Simulation summary

Calculations on Be4CuCd [F-43m] with DFT-PBE yield a formation energy of 0.06 eV/atom.
Calculations on Hf2Zr2H7O [Pm] (2:2 superlattice) with AM05 (remark: doubtful: it includes the strain energy of another functional's geometry) yield a formation energy of -0.95 eV/atom.